Ba₃Lu₄O₉ in #155, ε_biax = +2% in the (0001) plane, all other strains zero by r2SCAN -> mean distance to the nearest neighbour 2.295 Å, shortest distance from Ba to its first shell of neighbours 2.755 Å, longest distance from Ba to its first shell of neighbours 2.878 Å